Simulation summary

Compound & Case & Theory & Remark & Result \\
\hline
amorphous In-Ga-Zn oxide (In:Ga:Zn = 3:1:1) & O atom (bonded to 2 In and 2 Zn; 2.56 Å from the defect) at interstitial H (charge +1; as a hydroxyl; nearest metals Zn at 2.3 Å, Zn at 2.5 Å, In at 2.6 Å, In at 2.8 Å and In at 2.8 Å) & LAK on r2SCAN geometries & such values missed their lab check; a learned potential made the glass; includes a lasting rearrangement of the glass & quadrupole coupling C_Q of ¹⁷O -2.70 MHz \\
amorphous ternary oxide containing indium and gallium in a mole ratio of 2 to 1 & O atom (bonded to 2 In and 1 Ga; 2.68 Å from the defect) at an O vacancy holding two H (charge 0; as two H on metals; the missing O was bonded to 4 In; nearest metals In at 2.2 Å, In at 2.2 Å, In at 2.3 Å, In at 2.4 Å and Ga at 3.7 Å) & LAK on r2SCAN geometries & such values missed their lab check; a learned potential made the glass & quadrupole coupling C_Q of ¹⁷O 5.19 MHz \\
amorphous In-Ga-Zn-O (In:Ga:Zn = 2:1:3) & O atom (bonded to 1 Ga and 2 Zn; 2.94 Å from the defect) at interstitial H (charge -1; as H on metal; nearest metals Ga at 1.6 Å, Zn at 1.9 Å, Zn at 3.1 Å, In at 3.2 Å and In at 3.3 Å) & HSE06 on r2SCAN geometries & such values missed their lab check; a learned potential made the glass; usually not the lowest form at this charge; includes a lasting rearrangement of the glass & quadrupole coupling C_Q of ¹⁷O 3.76 MHz \\
amorphous In-Ga-Zn-O (In:Ga:Zn = 1:1:2) & O atom (bonded to 3 In at 2.05 to 2.07 Å), defect-free, quenched sample 7 & HSE06 on r2SCAN geometries & such values missed their lab check; a learned potential made the glass & quadrupole coupling C_Q of ¹⁷O 5.22 MHz \\
amorphous ternary oxide containing indium and gallium in a mole ratio of 1 to 2 & O atom (bonded to 3 Ga; 3.18 Å from the defect) at interstitial H (charge +1; as a hydroxyl; nearest metals Ga at 2.2 Å, Ga at 2.4 Å, Ga at 2.5 Å, In at 2.9 Å and Ga at 3.3 Å) & LAK on r2SCAN geometries & such values missed their lab check; a learned potential made the glass & quadrupole coupling C_Q of ¹⁷O 4.63 MHz \\
amorphous In-Ga oxide (In:Ga = 3:1) & O atom (bonded to 3 In and 1 Ga; 3.74 Å from the defect) at interstitial H (charge -1; as H on metal; nearest metals Ga at 1.6 Å, Ga at 2.9 Å, In at 2.9 Å, In at 3.0 Å and Ga at 3.2 Å) & DFT-r2SCAN & such values missed their lab check; a learned potential made the glass; usually not the lowest form at this charge; the sign means little, as η is near 1 & quadrupole coupling C_Q of ¹⁷O 1.60 MHz; field-gradient asymmetry η 0.99 \\
amorphous Ga2O3 & O atom (bonded to 3 Ga; 2.72 Å from the defect) at an O vacancy (charge +2; the missing O was bonded to 2 Ga; nearest metals Ga at 2.5 Å, Ga at 2.9 Å, Ga at 3.2 Å, Ga at 3.4 Å and Ga at 3.6 Å) & LAK on r2SCAN geometries & such values missed their lab check; a learned potential made the glass; includes a lasting rearrangement of the glass & quadrupole coupling C_Q of ¹⁷O 6.56 MHz \\
amorphous ternary oxide containing indium and zinc in a mole ratio of 5 to 1 & O atom (neighbours In at 2.06 Å (which has 5 O), Zn at 2.10 Å (4 O), Zn at 2.15 Å (5 O), In at 2.29 Å (5 O); 2.8 Å from the defect) at an O vacancy (charge +2; the missing O was bonded to 2 In and 1 Zn; nearest metals Zn at 2.3 Å, In at 2.5 Å, In at 2.9 Å, Zn at 3.2 Å and In at 3.2 Å) & LAK on r2SCAN geometries & such values missed their lab check; a learned potential made the glass & quadrupole coupling C_Q of ¹⁷O 3.20 MHz; field-gradient asymmetry η 0.45 \\
amorphous In-Ga-Zn-O (In:Ga:Zn = 3:2:1) & O atom (bonded to 3 In and 1 Zn; 3.59 Å from the defect) at an O vacancy (charge +2; the missing O was bonded to 1 In, 1 Ga and 2 Zn; nearest metals In at 2.2 Å, Zn at 2.3 Å, Ga at 2.5 Å, Zn at 2.6 Å and In at 3.6 Å) & DFT-r2SCAN & such values missed their lab check; a learned potential made the glass; includes a lasting rearrangement of the glass & quadrupole coupling C_Q of ¹⁷O 2.64 MHz; field-gradient asymmetry η 0.57 \\
amorphous ternary oxide containing indium and zinc in a mole ratio of 2 to 1 & O atom (bonded to 3 In and 1 Zn; 3.97 Å from the defect) at interstitial H (charge -1; as a hydroxyl; nearest metals In at 2.4 Å, In at 2.5 Å, Zn at 2.6 Å, In at 2.7 Å and In at 2.8 Å) & HSE06 on r2SCAN geometries & such values missed their lab check; a learned potential made the glass; it may ionize in a larger cell; metals trap two of the electrons, and in HSE06 such forms are almost never as stable as charge +1; includes a lasting rearrangement of the glass; the sign means little, as η is near 1 & quadrupole coupling C_Q of ¹⁷O -2.77 MHz \\
amorphous Ga-Zn oxide (Ga:Zn = 1:5) & O atom (bonded to 1 Ga and 2 Zn; to 1 Ga and 3 Zn without the defect; 2.71 Å from the defect) at an O vacancy (charge +2; the missing O was bonded to 1 Ga and 2 Zn; nearest metals Zn at 2.2 Å, Zn at 2.3 Å, Ga at 2.7 Å, Ga at 3.1 Å and Zn at 3.3 Å) & DFT-r2SCAN & such values missed their lab check; a learned potential made the glass; includes a lasting rearrangement of the glass & quadrupole coupling C_Q of ¹⁷O 4.72 MHz; field-gradient asymmetry η 0.58 \\
amorphous In-Ga-Zn-O (In:Ga:Zn = 4:1:1) & O atom (bonded to 3 In and 1 Ga; to 4 In and 1 Ga without the defect; 2.55 Å from the defect) at an O vacancy holding two H (charge +2; as one H on metal and a hydroxyl; the missing O was bonded to 3 In; nearest metals In at 2.1 Å, In at 2.1 Å, In at 2.2 Å, In at 3.0 Å and In at 3.5 Å) & HSE06 on r2SCAN geometries & such values missed their lab check; a learned potential made the glass; the structure isn't a minimum in HSE06 & quadrupole coupling C_Q of ¹⁷O 2.96 MHz \\